Relaxed structures from a DFT study of the etch step (*Si)2(*SiBr)SiBr + Cl(g) → (*Si)2SiBrCl + *SiBr• (Cl• breaking the Si-Si dimer bond) on Si(100)-(2×1), with one Br on each dimer atom

They can include metastable forms and reference structures, such as a clean host or a free molecule. Learned potentials proposed many of the starting structures, and made any amorphous part.

A slab (Br8ClH16Si56, net moment 1 μB), relaxed in r2SCAN+rVV10 with the first 32 atoms held:
81
Lattice="10.8715 0 0 0 10.8715 0 0 0 27.5" pbc="T T F"
H 0.806 0.806 6.004
H 6.24 0.804 6
H 1.912 1.912 6.004
H 7.349 1.914 6
H 3.524 3.524 6.004
H 8.958 3.522 6
H 4.63 4.63 6.004
H 10.067 4.632 6
H 0.804 6.24 6
H 6.242 6.242 6.004
H 1.914 7.349 6
H 7.348 7.348 6.004
H 3.522 8.958 6
H 8.959 8.959 6.004
H 4.632 10.067 6
H 10.066 10.066 6.004
Si 0 0 6.927
Si 5.436 0 6.927
Si 2.718 2.718 6.927
Si 8.154 2.718 6.927
Si 0 5.436 6.927
Si 5.436 5.436 6.927
Si 2.718 8.154 6.927
Si 8.154 8.154 6.927
Si 4.077 1.359 8.286
Si 9.513 1.359 8.286
Si 1.359 4.077 8.286
Si 6.795 4.077 8.286
Si 4.077 6.795 8.286
Si 9.513 6.795 8.286
Si 1.359 9.513 8.286
Si 6.795 9.513 8.286
Si 5.454 2.698 9.639
Si 8.174 5.418 9.639
Si 2.694 5.463 9.642
Si 0.023 8.132 9.636
Si 5.408 8.178 9.642
Si 2.74 10.849 9.636
Si 8.136 0.023 9.651
Si 10.849 2.735 9.651
Si 1.377 1.348 10.938
Si 4.077 4.084 10.917
Si 6.787 6.794 10.917
Si 9.524 9.495 10.938
Si 6.782 1.353 11.075
Si 9.518 4.09 11.075
Si 1.358 6.811 11.073
Si 4.06 9.514 11.073
Si 10.849 0.024 12.243
Si 2.721 2.734 12.246
Si 5.427 5.445 12.243
Si 8.138 8.151 12.246
Si 8.147 2.725 12.442
Si 0.002 5.464 12.471
Si 2.707 8.164 12.478
Si 5.408 10.87 12.471
Si 9.562 1.31 13.706
Si 3.998 1.433 13.728
Si 1.426 4.042 13.712
Si 6.731 4.14 13.694
Si 9.439 6.873 13.728
Si 6.829 9.446 13.712
Si 4.14 6.732 13.752
Si 1.53 9.341 14.233
Si 0.454 2.277 14.908
Si 4.953 3.217 14.917
Si 3.238 4.905 14.947
Si 7.654 5.918 14.917
Si 5.967 7.633 14.947
Si 8.594 10.418 14.908
Si 2.182 0.625 14.997
Si 10.246 8.689 14.998
Cl 2.583 8.288 15.764
Br 8.05 0.154 16.967
Br 5.527 2.743 17.004
Br 10.717 2.821 16.967
Br 8.129 5.344 17.004
Br 2.745 5.228 17.09
Br 5.644 8.126 17.09
Br 2.681 0.463 17.161
Br 10.408 8.191 17.162

A slab (Br8ClH16Si56, net moment 1 μB), relaxed in r2SCAN+rVV10 with the first 32 atoms held:
81
Lattice="10.8715 0 0 0 10.8715 0 0 0 27.5" pbc="T T F"
H 0.806 0.806 6.004
H 6.24 0.804 6
H 1.912 1.912 6.004
H 7.349 1.914 6
H 3.524 3.524 6.004
H 8.958 3.522 6
H 4.63 4.63 6.004
H 10.067 4.632 6
H 0.804 6.24 6
H 6.242 6.242 6.004
H 1.914 7.349 6
H 7.348 7.348 6.004
H 3.522 8.958 6
H 8.959 8.959 6.004
H 4.632 10.067 6
H 10.066 10.066 6.004
Si 0 0 6.927
Si 5.436 0 6.927
Si 2.718 2.718 6.927
Si 8.154 2.718 6.927
Si 0 5.436 6.927
Si 5.436 5.436 6.927
Si 2.718 8.154 6.927
Si 8.154 8.154 6.927
Si 4.077 1.359 8.286
Si 9.513 1.359 8.286
Si 1.359 4.077 8.286
Si 6.795 4.077 8.286
Si 4.077 6.795 8.286
Si 9.513 6.795 8.286
Si 1.359 9.513 8.286
Si 6.795 9.513 8.286
Si 8.133 0.018 9.639
Si 10.854 2.738 9.639
Si 2.696 5.458 9.636
Si 0.027 8.13 9.642
Si 5.413 8.175 9.636
Si 2.742 10.844 9.642
Si 5.458 2.701 9.651
Si 8.171 5.413 9.651
Si 1.358 1.351 10.918
Si 4.059 4.088 10.939
Si 6.783 6.812 10.939
Si 9.52 9.513 10.918
Si 6.789 1.347 11.075
Si 9.525 4.082 11.075
Si 1.375 6.794 11.073
Si 4.078 9.497 11.073
Si 2.715 2.702 12.246
Si 5.456 5.415 12.246
Si 8.169 8.156 12.246
Si 0.009 10.862 12.244
Si 8.161 2.711 12.442
Si 0.028 5.438 12.471
Si 2.728 8.143 12.478
Si 5.434 10.844 12.471
Si 9.577 1.295 13.695
Si 4.01 1.394 13.712
Si 1.438 4.004 13.728
Si 6.744 4.127 13.706
Si 9.478 6.862 13.712
Si 6.868 9.434 13.728
Si 1.297 9.575 13.753
Si 3.906 6.967 14.232
Si 2.198 0.531 14.948
Si 0.483 2.219 14.917
Si 4.982 3.159 14.909
Si 7.713 5.89 14.908
Si 10.341 8.674 14.948
Si 8.653 10.389 14.917
Si 3.254 4.812 14.998
Si 6.06 7.619 14.998
Cl 2.851 8.021 15.763
Br 8.177 0.091 17.004
Br 5.589 2.616 16.969
Br 10.781 2.694 17.005
Br 8.257 5.282 16.968
Br 2.691 0.21 17.091
Br 10.663 8.181 17.091
Br 2.754 4.975 17.162
Br 5.898 8.117 17.162

A slab (Br8ClH16Si56, net moment 1 μB), relaxed in r2SCAN+rVV10 with the first 32 atoms held:
81
Lattice="10.8715 0 0 0 10.8715 0 0 0 27.5" pbc="T T F"
H 0.806 0.806 6.004
H 6.24 0.804 6
H 1.912 1.912 6.004
H 7.35 1.914 6
H 3.524 3.524 6.004
H 8.958 3.522 6
H 4.63 4.63 6.004
H 10.067 4.632 6
H 0.804 6.24 6
H 6.242 6.242 6.004
H 7.348 7.348 6.004
H 1.914 7.35 6
H 3.522 8.958 6
H 8.959 8.959 6.004
H 4.632 10.067 6
H 10.066 10.066 6.004
Si 0 0 6.927
Si 5.436 0 6.927
Si 2.718 2.718 6.927
Si 8.154 2.718 6.927
Si 0 5.436 6.927
Si 5.436 5.436 6.927
Si 2.718 8.154 6.927
Si 8.154 8.154 6.927
Si 4.077 1.359 8.286
Si 9.513 1.359 8.286
Si 1.359 4.077 8.286
Si 6.795 4.077 8.286
Si 4.077 6.795 8.286
Si 9.513 6.795 8.286
Si 1.359 9.513 8.286
Si 6.795 9.513 8.286
Si 8.137 0.017 9.648
Si 5.462 2.692 9.636
Si 10.852 2.741 9.638
Si 8.177 5.42 9.641
Si 2.69 5.464 9.645
Si 5.413 8.174 9.638
Si 2.734 10.849 9.641
Si 0.021 8.134 9.653
Si 1.345 1.35 10.92
Si 4.079 4.075 10.904
Si 6.804 6.81 10.92
Si 9.513 9.512 10.944
Si 6.796 1.358 11.076
Si 9.532 4.095 11.068
Si 1.357 6.797 11.095
Si 4.059 9.494 11.068
Si 2.721 2.709 12.212
Si 5.445 5.433 12.211
Si -0.001 0 12.275
Si 8.154 8.155 12.275
Si 8.179 2.729 12.444
Si 5.425 10.847 12.444
Si 0.002 5.444 12.504
Si 2.711 8.152 12.504
Si 9.564 1.317 13.734
Si 3.977 1.384 13.668
Si 1.442 3.965 13.703
Si 6.771 4.177 13.668
Si 4.189 6.712 13.703
Si 6.837 9.461 13.734
Si 9.455 6.884 13.781
Si 1.271 9.571 13.781
Si 5.106 3.048 14.824
Si 0.497 2.216 14.944
Si 5.938 7.657 14.944
Si 8.605 10.42 14.946
Si 2.203 0.511 14.955
Si 2.906 5.248 15.028
Si 7.643 5.952 14.955
Si 10.295 8.73 15.004
Cl 1.509 6.649 15.691
Br 5.953 2.204 16.672
Br 10.864 2.832 17.018
Br 5.32 8.159 17.018
Br 2.743 0.066 17.062
Br 3.527 4.621 17.091
Br 8.088 5.412 17.062
Br 8.193 10.829 17.092
Br 10.545 8.481 17.219

A slab (Br8ClH16Si56, net moment 1 μB), relaxed in r2SCAN+rVV10 with the first 32 atoms held:
81
Lattice="10.8715 0 0 0 10.8715 0 0 0 27.5" pbc="T T F"
H 0.806 0.806 6.004
H 6.24 0.804 6
H 1.912 1.912 6.004
H 7.349 1.914 6
H 3.524 3.524 6.004
H 8.958 3.522 6
H 4.63 4.63 6.004
H 10.067 4.632 6
H 0.804 6.24 6
H 6.242 6.242 6.004
H 1.914 7.349 6
H 7.348 7.348 6.004
H 3.522 8.958 6
H 8.959 8.959 6.004
H 4.632 10.067 6
H 10.066 10.066 6.004
Si 0 0 6.927
Si 5.436 0 6.927
Si 2.718 2.718 6.927
Si 8.154 2.718 6.927
Si 0 5.436 6.927
Si 5.436 5.436 6.927
Si 2.718 8.154 6.927
Si 8.154 8.154 6.927
Si 4.077 1.359 8.286
Si 9.513 1.359 8.286
Si 1.359 4.077 8.286
Si 6.795 4.077 8.286
Si 4.077 6.795 8.286
Si 9.513 6.795 8.286
Si 1.359 9.513 8.286
Si 6.795 9.513 8.286
Si 8.132 0.02 9.644
Si 5.452 2.695 9.64
Si 10.854 2.739 9.644
Si 8.181 5.412 9.641
Si 2.696 5.459 9.644
Si 0.025 8.125 9.641
Si 5.411 8.182 9.642
Si 2.734 10.854 9.641
Si 1.354 1.354 10.931
Si 4.065 4.067 10.921
Si 6.799 6.801 10.91
Si 9.513 9.502 10.915
Si 6.787 1.359 11.072
Si 9.532 4.089 11.079
Si 1.367 6.799 11.085
Si 4.068 9.519 11.077
Si 5.443 5.423 12.217
Si 8.156 8.148 12.243
Si 0.001 10.847 12.243
Si 2.704 2.718 12.258
Si 8.163 2.72 12.444
Si 5.417 0.013 12.479
Si 0.02 5.446 12.5
Si 2.723 8.156 12.489
Si 9.554 1.274 13.685
Si 4.005 1.456 13.75
Si 6.77 4.171 13.683
Si 4.169 6.719 13.703
Si 9.47 6.884 13.741
Si 6.835 9.437 13.701
Si 1.416 3.989 13.758
Si 1.301 9.585 13.758
Si 0.438 2.185 14.93
Si 5.03 3.247 14.924
Si 7.676 5.954 14.926
Si 5.953 7.631 14.936
Si 8.608 10.377 14.91
Si 2.205 0.529 14.967
Si 10.334 8.709 14.962
Si 3.092 4.736 15.245
Br 2.362 6.837 15.951
Br 5.84 2.579 16.874
Br 10.489 2.614 16.949
Br 8.186 5.477 17.032
Br 8.04 10.788 17.013
Cl 2.72 3.871 17.123
Br 5.499 8.114 17.054
Br 2.746 10.852 17.052
Br 10.619 8.371 17.151

A slab (Br8ClH16Si56, net moment 1 μB), relaxed in r2SCAN+rVV10 with the first 32 atoms held:
81
Lattice="10.8715 0 0 0 10.8715 0 0 0 27.5" pbc="T T F"
H 0.806 0.806 6.004
H 6.24 0.804 6
H 1.912 1.912 6.004
H 7.349 1.914 6
H 3.524 3.524 6.004
H 8.958 3.522 6
H 4.63 4.63 6.004
H 10.067 4.632 6
H 0.804 6.24 6
H 6.242 6.242 6.004
H 1.914 7.349 6
H 7.348 7.348 6.004
H 3.522 8.958 6
H 8.959 8.959 6.004
H 4.632 10.067 6
H 10.066 10.066 6.004
Si 0 0 6.927
Si 5.436 0 6.927
Si 2.718 2.718 6.927
Si 8.154 2.718 6.927
Si 0 5.436 6.927
Si 5.436 5.436 6.927
Si 2.718 8.154 6.927
Si 8.154 8.154 6.927
Si 4.077 1.359 8.286
Si 9.513 1.359 8.286
Si 1.359 4.077 8.286
Si 6.795 4.077 8.286
Si 4.077 6.795 8.286
Si 9.513 6.795 8.286
Si 1.359 9.513 8.286
Si 6.795 9.513 8.286
Si 8.136 0.02 9.639
Si 10.85 2.741 9.636
Si 8.181 5.412 9.642
Si 2.695 5.458 9.636
Si 0.024 8.127 9.642
Si 5.416 8.171 9.639
Si 5.453 2.696 9.651
Si 2.74 10.855 9.651
Si 1.341 1.371 10.94
Si 4.064 4.094 10.94
Si 6.802 6.795 10.918
Si 9.512 9.505 10.918
Si 6.807 1.365 11.075
Si 9.528 4.075 11.072
Si 1.361 6.779 11.072
Si 4.071 9.5 11.075
Si 2.736 2.7 12.249
Si 5.452 5.439 12.246
Si 8.163 8.144 12.244
Si 10.869 10.856 12.246
Si 5.443 10.865 12.442
Si 8.181 2.72 12.471
Si 0.011 5.425 12.477
Si 2.716 8.126 12.471
Si 9.591 1.285 13.728
Si 4.026 1.41 13.706
Si 6.76 4.144 13.711
Si 4.151 6.717 13.728
Si 6.858 9.449 13.695
Si 1.292 9.547 13.711
Si 9.451 6.856 13.752
Si 1.19 4.246 14.227
Si 2.264 0.441 14.908
Si 4.995 3.172 14.908
Si 7.624 5.956 14.947
Si 5.935 7.671 14.917
Si 10.352 8.684 14.947
Si 8.637 10.372 14.917
Si 0.536 2.093 14.997
Si 3.343 4.9 14.997
Cl 0.134 5.302 15.758
Br 5.539 2.564 16.968
Br 5.46 8.243 17.005
Br 2.873 10.767 16.967
Br 8.065 10.848 17.005
Br 7.946 5.462 17.09
Br 10.845 8.361 17.09
Br 0.037 2.256 17.161
Br 3.18 5.399 17.161

A slab (Br8ClH16Si56, net moment 1 μB), relaxed in r2SCAN+rVV10 with the first 32 atoms held:
81
Lattice="10.8715 0 0 0 10.8715 0 0 0 27.5" pbc="T T F"
H 0.806 0.806 6.004
H 6.24 0.804 6
H 1.912 1.912 6.004
H 7.349 1.914 6
H 3.524 3.524 6.004
H 8.958 3.522 6
H 4.63 4.63 6.004
H 10.067 4.632 6
H 0.804 6.24 6
H 6.242 6.242 6.004
H 1.914 7.349 6
H 7.348 7.348 6.004
H 3.522 8.958 6
H 8.959 8.959 6.004
H 4.632 10.067 6
H 10.066 10.066 6.004
Si 0 0 6.927
Si 5.436 0 6.927
Si 2.718 2.718 6.927
Si 8.154 2.718 6.927
Si 0 5.436 6.927
Si 5.436 5.436 6.927
Si 2.718 8.154 6.927
Si 8.154 8.154 6.927
Si 4.077 1.359 8.286
Si 9.513 1.359 8.286
Si 1.359 4.077 8.286
Si 6.795 4.077 8.286
Si 4.077 6.795 8.286
Si 9.513 6.795 8.286
Si 1.359 9.513 8.286
Si 6.795 9.513 8.286
Si 8.133 0.022 9.643
Si 5.457 2.695 9.643
Si 10.849 2.742 9.642
Si 8.175 5.414 9.642
Si 2.696 5.457 9.644
Si 0.022 8.132 9.643
Si 5.414 8.175 9.642
Si 2.739 10.85 9.642
Si 1.359 1.362 10.92
Si 4.08 4.077 10.923
Si 6.796 6.796 10.92
Si 9.515 9.514 10.923
Si 6.795 1.361 11.077
Si 9.512 4.078 11.078
Si 1.357 6.794 11.079
Si 4.076 9.513 11.075
Si 0 0.008 12.243
Si 2.714 2.718 12.246
Si 5.437 5.438 12.242
Si 8.155 8.154 12.242
Si 8.151 2.721 12.476
Si 10.87 5.435 12.479
Si 2.72 8.153 12.475
Si 5.436 10.868 12.473
Si 9.571 1.294 13.725
Si 4.022 1.429 13.723
Si 1.423 4.01 13.731
Si 6.73 4.149 13.726
Si 4.144 6.727 13.722
Si 9.446 6.863 13.725
Si 6.858 9.443 13.721
Si 1.289 9.576 13.718
Si 2.204 0.512 14.924
Si 0.49 2.215 14.943
Si 4.93 3.234 14.94
Si 3.217 4.938 14.943
Si 7.648 5.949 14.941
Si 5.935 7.652 14.94
Si 10.36 8.666 14.937
Si 8.648 10.368 14.933
Br 8.121 0.007 17.025
Br 2.865 0.11 17.039
Br 5.466 2.742 17.035
Br 10.863 2.712 17.044
Br 2.694 5.473 17.027
Br 8.189 5.453 17.033
Br 0.062 8.227 17.025
Br 5.377 8.174 17.014
Cl 2.695 9.2 19.155

A slab (Br8ClH16Si56), relaxed in r2SCAN+rVV10 with the first 32 atoms held:
81
Lattice="10.8715 0 0 0 10.8715 0 0 0 27.5" pbc="T T F"
H 0.806 0.806 6.004
H 6.24 0.804 6
H 1.912 1.912 6.004
H 7.349 1.914 6
H 3.524 3.524 6.004
H 8.958 3.522 6
H 4.63 4.63 6.004
H 10.067 4.632 6
H 0.804 6.24 6
H 6.242 6.242 6.004
H 1.914 7.349 6
H 7.348 7.348 6.004
H 3.522 8.958 6
H 8.959 8.959 6.004
H 4.632 10.067 6
H 10.066 10.066 6.004
Si 0 0 6.927
Si 5.436 0 6.927
Si 2.718 2.718 6.927
Si 8.154 2.718 6.927
Si 0 5.436 6.927
Si 5.436 5.436 6.927
Si 2.718 8.154 6.927
Si 8.154 8.154 6.927
Si 4.077 1.359 8.286
Si 9.513 1.359 8.286
Si 1.359 4.077 8.286
Si 6.795 4.077 8.286
Si 4.077 6.795 8.286
Si 9.513 6.795 8.286
Si 1.359 9.513 8.286
Si 6.795 9.513 8.286
Si 8.141 0.012 9.648
Si 5.467 2.686 9.631
Si 10.859 2.726 9.634
Si 8.166 5.427 9.634
Si 2.687 5.467 9.632
Si 0.012 8.143 9.646
Si 5.42 8.165 9.636
Si 2.736 10.86 9.636
Si 1.349 1.344 10.939
Si 4.078 4.076 10.879
Si 6.806 6.81 10.94
Si 9.509 4.073 11.033
Si 4.082 9.517 11.046
Si 9.512 9.513 10.962
Si 6.797 1.348 11.075
Si 1.355 6.807 11.07
Si 2.72 2.736 12.187
Si 5.438 5.413 12.187
Si 8.139 8.167 12.288
Si 0.015 10.859 12.285
Si 8.184 2.7 12.432
Si 10.836 5.449 12.42
Si 2.709 8.189 12.442
Si 5.451 10.842 12.458
Si 3.929 1.355 13.626
Si 1.37 3.99 13.626
Si 6.78 4.164 13.641
Si 4.226 6.804 13.609
Si 9.593 1.307 13.743
Si 9.432 6.837 13.736
Si 1.285 9.545 13.79
Si 6.879 9.482 13.805
Si 5.338 2.752 14.791
Si 2.796 5.424 14.765
Si 2.177 0.509 14.934
Si 0.52 2.241 14.916
Si 7.629 5.921 14.922
Si 5.967 7.648 14.929
Si 10.33 8.61 14.967
Si 8.732 10.385 14.979
Cl 1.93 6.507 16.245
Br 4.058 4.101 16.275
Br 6.237 1.601 16.418
Br 2.716 0.038 17.048
Br 0.168 3.002 16.986
Br 7.965 5.195 17.007
Br 5.372 8.114 17.03
Br 10.383 8.059 17.142
Br 8.768 0.016 17.173

A slab (Br8ClH16Si56), relaxed in r2SCAN+rVV10 with the first 32 atoms held:
81
Lattice="10.8715 0 0 0 10.8715 0 0 0 27.5" pbc="T T F"
H 0.806 0.806 6.004
H 6.24 0.804 6
H 1.912 1.912 6.004
H 7.349 1.914 6
H 3.524 3.524 6.004
H 8.958 3.522 6
H 4.63 4.63 6.004
H 10.067 4.632 6
H 0.804 6.24 6
H 6.242 6.242 6.004
H 1.914 7.349 6
H 7.348 7.348 6.004
H 3.522 8.958 6
H 8.959 8.959 6.004
H 4.632 10.067 6
H 10.066 10.066 6.004
Si 0 0 6.927
Si 5.436 0 6.927
Si 2.718 2.718 6.927
Si 8.154 2.718 6.927
Si 0 5.436 6.927
Si 5.436 5.436 6.927
Si 2.718 8.154 6.927
Si 8.154 8.154 6.927
Si 4.077 1.359 8.286
Si 9.513 1.359 8.286
Si 1.359 4.077 8.286
Si 6.795 4.077 8.286
Si 4.077 6.795 8.286
Si 9.513 6.795 8.286
Si 1.359 9.513 8.286
Si 6.795 9.513 8.286
Si 8.14 0.012 9.646
Si 5.465 2.688 9.633
Si 10.86 2.726 9.634
Si 8.165 5.427 9.634
Si 2.688 5.466 9.633
Si 0.014 8.142 9.646
Si 5.418 8.164 9.636
Si 2.736 10.861 9.636
Si 1.355 1.349 10.941
Si 4.077 4.077 10.885
Si 6.8 6.804 10.941
Si 9.512 4.077 11.031
Si 4.077 9.513 11.044
Si 9.513 9.513 10.957
Si 6.796 1.348 11.072
Si 1.358 6.806 11.072
Si 2.721 2.74 12.2
Si 5.433 5.413 12.201
Si 8.138 8.166 12.278
Si 0.017 10.859 12.278
Si 8.186 2.704 12.423
Si 10.839 5.449 12.424
Si 2.708 8.186 12.449
Si 5.446 10.839 12.449
Si 3.933 1.346 13.631
Si 1.371 3.998 13.644
Si 6.783 4.154 13.645
Si 4.221 6.807 13.63
Si 9.599 1.317 13.727
Si 9.428 6.837 13.728
Si 1.28 9.543 13.789
Si 6.874 9.482 13.789
Si 5.333 2.747 14.8
Si 2.819 5.407 14.798
Si 2.175 0.502 14.934
Si 0.523 2.238 14.919
Si 7.631 5.916 14.919
Si 5.979 7.652 14.934
Si 10.307 8.621 14.953
Si 8.718 10.405 14.953
Cl 4.076 4.078 16.066
Br 6.114 1.661 16.527
Br 2.032 6.492 16.523
Br 0.188 2.985 16.996
Br 7.968 5.17 16.997
Br 5.465 8.159 17.046
Br 2.686 10.864 17.046
Br 8.747 0.084 17.129
Br 10.278 8.074 17.131
